Computed values

Q: What does ωB97X-D3(BJ) give for the exit-channel complex of the gas-phase MoCl4 + SiH2I2 → MoCl3I + SiH2ClI ligand exchange (on the triplet surface)?
A: The Mo-Cl distance (bond that the reaction breaks) is 2.72 Å, the Mo-Cl Mayer bond order (bond that the reaction breaks) is 0.34, the Si-I distance (bond that the reaction breaks) is 3.81 Å, the Si-I Mayer bond order (bond that the reaction breaks) is 0.00, the Mo-I distance (bond that the reaction forms) is 2.56 Å and the Mo-I Mayer bond order (bond that the reaction forms) is 1.19.

Q: What does ωB97X-D3(BJ) give for gaseous MoCl(CO)5⁻ (singlet, anion of: pentacarbonylchloromolybdenum)?
A: The Mo-Cl distance is 2.563 Å, the shortest Mo-C distance (center to ligand) is 1.942 Å, the longest Mo-C distance (center to ligand) is 2.044 Å, the smallest C-Mo-C angle is 90 degrees, the largest C-Mo-C angle is 180 degrees and the smallest C-Mo-Cl angle is 90 degrees.

Task: estimate the ωB97X-D3(BJ) result for the ligand-exchange pathway from MoCl4 + Si2H6 to MoHCl3 + SiH3SiH2Cl in the gas phase.
Answer: Mo-Cl distance (reacting bond in the first reactant) 2.22 Å, Mo-Cl Mayer bond order (reacting bond in the first reactant) 1.12, Hirshfeld charge on the Mo in the first reactant 0.61 e, Si-H distance (reacting bond in the second reactant) 1.49 Å, Si-H Mayer bond order (reacting bond in the second reactant) 0.95 and Hirshfeld charge on the Si at the reaction site in the second reactant 0.2 e

Q: What does ωB97X-D3(BJ) give for the gas-phase reaction MoCl5 + Si(OH)(OSiH3)3 → Mo(OH)Cl4 + SiCl(OSiH3)3 (second reactant: a molecular model of a lone silanol; surface modeled: silica)?
A: The Mo-Cl distance (reacting bond in the first reactant) is 2.28 Å, the Mo-Cl Mayer bond order (reacting bond in the first reactant) is 1.13, the Hirshfeld charge on the Mo in the first reactant is 0.65 e, the Si-O distance (reacting bond in the second reactant) is 1.63 Å, the Si-O Mayer bond order (reacting bond in the second reactant) is 1.34 and the Hirshfeld charge on the Si at the reaction site in the second reactant is 0.61 e.